Q: What does r2SCAN+rVV10 give for single Zr atom on unsupported 1H-phase MoTe₂ monolayer with one Mo atom removed (TS for passing through the sheet)?
A: The d_⊥ from the sheet mid-plane is 2.37 Å, the net atomic charge of Zr from Bader analysis is 1.31 e, the atomic moment of zirconium by Hirshfeld analysis is 1.00 μ_B, the N↑ − N↓ is 2 μ_B, the d_min(Zr–Te) is 2.69 Å and the deformation energy of the sheet is 1.63 eV.

Q: What does PBE0-D3(BJ)/SMD//B3LYP-D4 give for aqueous H₂O₂/HF oxidation of the corner SiH-Si bond on an H-terminated Si10 cage representing Si(111) (microsolvated by 3 additional waters, 1 M etchant with its components preassociated, oxidation in a single step) (remark: this method missed its lab check; the change with temperature is unreliable)?
A: The log10(k_Eyring/s⁻¹) per bond at 80 °C with 1 mol/L pre-associated etchant is -5.9.

Q: What does r2SCAN on HSE06 geometries give for a Ga_Sn-Sb_Sn pair in rutile tin dioxide (space group P4₂/mnm) (charge +1, spin 1/2, about Cs symmetry, nucleus: O with 1 Ga at 2.16 Å and 2 Sn at 2.18 to 2.21 Å, with the most spin) (remark: in a test radical the isotropic part was over 25% off the all-electron value)?
A: The ¹⁷O isotropic hyperfine coupling constant is -83.9 MHz and the ¹⁷O anisotropic HFCC A_aniso (A∥ = A_iso + 2A_aniso) is -105 MHz.

Task: estimate the LAK on r2SCAN geometries result for an O atom (bonded to 2 In and 1 Ga; 3.21 Å from the defect) at interstitial H (charge +1; as a hydroxyl; nearest metals Ga at 2.5 Å, In at 2.6 Å, Ga at 2.6 Å, In at 2.6 Å and Ga at 2.7 Å) in amorphous In-Ga oxide (In:Ga = 1:5) (remark: such values missed their lab check; a learned potential made the glass).
Answer: C_Q(¹⁷O) 5.22 MHz

Task: estimate the r²SCAN result for interstitial H next to interstitial H in cubic Sc2O3 (space group Ia-3) (charge 0, C1 symmetry, local vibrational mode: the 2nd highest of 4, a rattling of H2 mixed with its rotation, which is far from harmonic) (remark: the structure may be metastable in r2SCAN).
Answer: harmonic wavenumber ν̃ 1094 cm^-1 and harmonic vibrational frequency of the doubly deuterated defect (both H → D) 784 cm^-1

Task: estimate the DD-r2SCAN result for N on O's site in cubic Y2O3 (space group Ia-3) (net spin 2 μB at charge +3 and 1 μB at charge +2) (remark: it has rearranged away from the named sites; one charge is never the lowest (negative U); such values missed their lab check).
Answer: vertical emission energy for radiative electron capture at charge state +3 3.54 eV and E_abs for electron photoemission to the conduction band from q = +2 (vertical) 6.33 eV

Task: estimate the rev-vdW-DF2 result for an ordered monolayer of the carboxylic acid C13H10O2 (R-COOH → RCOO* + ½ H2, R = biphenyl-4-yl) on pristine (0001) facet of Co (molecular coverage 3.81 nm⁻², 2 per periodic cell) (remark: this kind of calculation missed its lab check).
Answer: height of the monolayer's topmost atom above that of the uncoated surface, excluding hydrogen atoms 10.3 Å

Q: What does r2SCAN+rVV10//rev-vdW-DF2 give for NH₂NH(ads) on Rh(111) precovered with cyclopentadienyl (Cp) groups at 1.3 per nm² (supercell area of 1.57 nm²) (remark: the same calculation in rev-vdW-DF2 missed its lab check on clean surfaces; the slab's lower magnetic state isn't used)?
A: The E_f (vs. NH₃(g), H₂(g)) is 0.66 eV.

Q: What does G0W0@ωB97X-D3(BJ)//ωB97X-D3(BJ) give for gaseous InMe(NH2)2 (name: diamido(methyl)indium)?
A: The IE of occupied level 1, numbered from the top with degenerate levels merged is 8.8 eV.

Task: estimate the PBEsol result for Zn_6 cluster supported on a WS₂ monolayer (minimum-energy configuration found, non-reacted with the surface) (remark: the same calculation in r2SCAN+rVV10 missed its lab check; a larger cell may hold a lower, longer shape).
Answer: energy per atom to break the cluster up completely into isolated adatoms on the surface 0.43 eV, detachment energy of one atom to an isolated adatom 0.78 eV, formation energy per atom with respect to bulk metal 1.03 eV, binding energy per atom relative to free atoms (positive = bound) 0.55 eV, E_4 + E_2 − E_N (adsorbed clusters, N the total number of atoms) 0.95 eV and E_3 + E_3 − E_N (adsorbed clusters, N the total number of atoms) 0.87 eV

Q: What does rev-vdW-DF2 give for the reaction Ir(EtCp)(chd)* + O* → Ir(cyclo[C(CH2CH2)CHCHCHCH])(chd)* + OH* on Ir(100) (chd: 1,3-cyclohexadiene) (remark: this method puts whole depositions too far uphill; an adsorbed state has a lower form, perhaps behind a barrier; an adsorbate's ring lies on the surface, and has nearly left its metal)?
A: The reaction energy at infinite separation of the adsorbed species is -4.20 eV.

Task: estimate the r²SCAN result for a Si_Hf-Vac_Hf pair in zircon-type hafnium silicate (charge -4, C2 symmetry, local vibrational mode: the highest of 3 found about its light atoms, in a phonon gap).
Answer: kinetic energy distribution (KED) fraction for the more weakly contributing of 2 O atoms located 1.67 Å from the defect Si 0.03 and vibration angle of the defect's Si atom with respect to the c-axis 4 degrees